Computed values

palladium silicide Pd2Si [P-62m], point defect Co_i by PBEsol on r2SCAN geometries (remark: not checked against measurements) -> Co defect formation energy (reference: elemental bulk Co) 1.25 eV
Ru-Al compound Ru2Al3 [I4/mmm], point defect Zr_Al, lowest-energy inequivalent site, rich limits bounded by the elemental phases or spontaneous vacancy formation, competing compounds not considered by RPBE on r2SCAN geometries (remark: not checked against measurements) -> dissolution energy of Zr from bulk Zr (Ru-rich) -1.23 eV, dissolution energy of Zr from bulk Zr (Al-rich) -0.11 eV
Ta5N6 [P63/mcm], interstitial Ni by RPBE on r2SCAN geometries (remark: not checked against measurements) -> Ni defect formation energy (reference: elemental bulk Ni) 2.60 eV
ZrC [Fm-3m], Rh on Zr's site by PBEsol on r2SCAN geometries (remark: not checked against measurements) -> defect formation energy of dissolved Rh, chemical potentials fixed by bulk Rh and bulk Zr 4.50 eV
P_i in amorphous Ta40W35Si25, initial guess: largest voids, structure relaxed, mean across sites by RPBE on r2SCAN geometries (remark: not checked against measurements; a learned potential made the glass; the glass settled further at some sites) -> E_sol vs. bulk P -0.50 eV
one extra Ir atom in organosilicate glass (SiCOH) with a 1:1 methyl:Si ratio, defect charge +2, E_F at mid-gap, mean over cells (lowest-energy site in each) by r2SCAN+rVV10 on r2SCAN geometries (remark: not checked against measurements; the glass is a bond-switching model) -> E_sol vs. bulk Ir 8.10 eV, solution energy referenced to the isolated Ir atom 0.53 eV
an extra Mn atom in hydrogenated amorphous silicon carbonitride (SiCN:H) with 39% H, charge +1, Fermi level at mid-gap, mean over cells' lowest sites by HSE06 on r2SCAN geometries (remark: not checked against measurements; the glass is a bond-switching model) -> solution energy referenced to the isolated Mn atom -0.53 eV
Rh-Al compound RhAl [Pm-3m], one I atom captured by the Al monovacancy, I coordinated by 8 Rh and 6 Al, vacancy formation energy included, I referenced to I2 gas and removed Al to elemental Al by RPBE on rescaled r2SCAN geometries (remark: not checked against measurements) -> solution energy E_sol excluding zero-point energy 6.47 eV, zero-point-corrected dissolution energy (zero-point term from r²SCAN) 6.48 eV
tantalum nitride TaN [P-62m], point defect Br_i, most stable configuration, Br on the site of a displaced N atom, 5 Ta and 4 N neighboring Br, host N left off lattice positions, Br from HBr with H2 evolution by PBEsol on rescaled r2SCAN geometries (remark: not checked against measurements; the small cell strains the interstitial, raising its energy) -> solution energy E_sol excluding zero-point energy 9.17 eV, zero-point-corrected dissolution energy (zero-point term from r²SCAN) 9.19 eV
tantalum nitride Ta4N3 [I4/mmm], point defect Nb_Ta, B1-derived structure with ordered vacancies, energetically preferred inequivalent site by PBEsol on r2SCAN geometries (remark: not checked against measurements) -> defect formation energy of dissolved Nb, chemical potentials fixed by bulk Nb and bulk Ta -0.21 eV
nickel silicide Ni3Si [Pm-3m], one I atom captured by the Si monovacancy, vacancy creation plus I insertion beside 12 Ni, HI dissociating to supply I and give off H2, removed Si at the pure element's chemical potential by DFT-r2SCAN (remark: not checked against measurements) -> solution energy E_sol excluding zero-point energy 4.72 eV, solution energy E_sol including zero-point energy 4.74 eV
interstitial Rh in a-SiOₓ with stoichiometry parameter x = 1.75, defect charge +3, E_F at mid-gap, mean over cells (lowest-energy site in each) by DD-PBE0 on r2SCAN geometries (remark: not checked against measurements; the glass is a bond-switching model; charge or spin leaves the guest in some cells; an electronic state is unsure) -> solution energy referenced to the isolated Rh atom 4.57 eV
an extra Ge atom in silicon-rich hydrogenated amorphous silicon nitride (SiN:H) with 13% H, charge +4, Fermi level at mid-gap, mean over cells' lowest sites by PBEsol on r2SCAN geometries (remark: not checked against measurements; the glass is a bond-switching model) -> E_sol vs. bulk Ge 6.53 eV, solution energy referenced to the isolated Ge atom 2.38 eV
Si-rich a-SiN:H (13% H) containing one added Ti atom, defect charge +2, E_F at mid-gap, mean over cells (lowest-energy site in each) by DFT-r2SCAN (remark: not checked against measurements; the glass is a bond-switching model) -> E_sol vs. bulk Ti 1.56 eV, solution energy referenced to the isolated Ti atom -3.08 eV
molybdenum silicide Mo3Si [Pm-3n], point defect Zn_Mo, chemical-potential range limited by precipitation of the pure elements or by vacancies forming spontaneously, without other compounds as competing phases by RPBE on r2SCAN geometries (remark: not checked against measurements) -> dissolution energy of Zn from bulk Zn (Mo-rich) 1.87 eV, dissolution energy of Zn from bulk Zn (Si-rich) 1.46 eV
an extra K atom in amorphous Ti38B25N37, relaxed from the largest voids, mean over sites by DFT-r2SCAN (remark: not checked against measurements; a learned potential made the glass) -> E_sol vs. bulk K 2.01 eV
Nb2O5 glass, one Kr atom, most stable location in one simulation box, center-to-nearest-atom distance in undisturbed glass: 2.88 Å, shortest contact: Kr···O 2.97 Å by r2SCAN on r2SCAN+rVV10 geometries (remark: not checked against measurements; a learned potential made the glass) -> E(host + dissolved gas) − E(host) − E(free gas) 0.21 eV
Mg_i in amorphous Ni60Nb40, initial guess: largest voids, structure relaxed, mean across sites by DFT-r2SCAN (remark: not checked against measurements; a learned potential made the glass) -> E_sol vs. bulk Mg 1.14 eV
Ti3SiC2 [P63/mmc], Rh on C's site by RPBE on r2SCAN geometries (remark: not checked against measurements) -> defect formation energy of dissolved Rh, carbon chemical potential from diamond, Rh from its bulk 4.55 eV
porous low-k organosilicate glass (SiCOH) with two methyl groups per three Si atoms (simulated as Si27C18O45H54), one NO molecule, most stable location in one simulation box, center-to-nearest-atom distance in undisturbed glass: 2.9 Å, shortest contact: O···H 2.90 Å by rev-vdW-DF2 on r2SCAN+rVV10 geometries (remark: not checked against measurements; the glass is a bond-switching model; the search can miss sites where the gas takes an electron or reacts) -> E(host + dissolved gas) − E(host) − E(free gas) -0.23 eV
V2AlC [P63/mmc], B trapped at a vacancy of V, B next to 3 C, including the vacancy's formation, B taken from B2H6 with release of H2, removed V referred to the pure element by RPBE on rescaled r2SCAN geometries (remark: not checked against measurements) -> solution energy E_sol excluding zero-point energy 3.60 eV, zero-point-corrected dissolution energy (zero-point term from r²SCAN) 3.28 eV
molybdenum carbide MoC [P-6m2], point defect Au_i by DFT-r2SCAN (remark: not checked against measurements; it pushes an atom of C off its site) -> Au defect formation energy (reference: elemental bulk Au) 11.45 eV
an extra Ta atom in hydrogenated amorphous silicon carbonitride (SiCN:H) with 39% H, charge +2, Fermi level at mid-gap, mean over cells' lowest sites by DD-PBE0 on r2SCAN geometries (remark: not checked against measurements; the glass is a bond-switching model; the glass settled further in some cells) -> solution energy referenced to the isolated Ta atom -3.83 eV
Ag [Fm-3m], point defect Al_Ag by RPBE on r2SCAN geometries (remark: not checked against measurements) -> Al defect formation energy (reference: elemental bulk Al) -0.05 eV
an extra Ir atom in amorphous Nb2O5, charge +3, Fermi level at mid-gap, mean over cells' lowest sites by DD-PBE0 on r2SCAN geometries (remark: not checked against measurements; a learned potential made the glass; the glass settled further in some cells) -> solution energy referenced to the isolated Ir atom -6.66 eV
an extra Al atom in amorphous Ta2N, relaxed from the largest voids, mean over sites by DFT-r2SCAN (remark: not checked against measurements; a learned potential made the glass; the glass settled further at some sites; an estimate, as the glass settled further at some sites) -> E_sol vs. bulk Al 0.23 eV
nickel silicide NiSi2 [Fm-3m], point defect Ga_Si by DFT-r2SCAN (remark: not checked against measurements) -> defect formation energy of dissolved Ga, chemical potentials fixed by bulk Ga and bulk Si -0.37 eV
titanium silicide TiSi2 [Cmcm], one C atom captured by the Si monovacancy, energetically most favorable Si site, C adjacent to 2 Si and 2 Ti, including the cost of creating the vacancy, CH4 as C source with H2 as by-product, elemental Si reference by DFT-r2SCAN (remark: not checked against measurements) -> solution energy E_sol excluding zero-point energy 3.33 eV, solution energy E_sol including zero-point energy 2.73 eV
titanium carbide TiC [Fm-3m], point defect Sb_Ti, chemical-potential range limited by precipitation of the pure elements or by vacancies forming spontaneously, without other compounds as competing phases by PBEsol on r2SCAN geometries (remark: not checked against measurements) -> dissolution energy of Sb from bulk Sb (Ti-rich) 5.76 eV, dissolution energy of Sb from bulk Sb (C-rich) 5.09 eV
V2N [P-31m], Li on V's site, rich limits set by the pure elements or spontaneous vacancies, ignoring other compounds by RPBE on r2SCAN geometries (remark: not checked against measurements) -> dissolution energy of Li from bulk Li (V-rich) 1.11 eV, dissolution energy of Li from bulk Li (N-rich) -0.17 eV
Zr_i in amorphous W50Si20N30, initial guess: largest voids, structure relaxed, mean across sites by RPBE on r2SCAN geometries (remark: not checked against measurements; a learned potential made the glass; the glass settled further at some sites) -> E_sol vs. bulk Zr -0.94 eV
niobium carbide NbC [Fm-3m], point defect Si_Nb by RPBE on r2SCAN geometries (remark: not checked against measurements; the ideal crystal is unstable in this method) -> defect formation energy of dissolved Si, chemical potentials fixed by bulk Si and bulk Nb 3.26 eV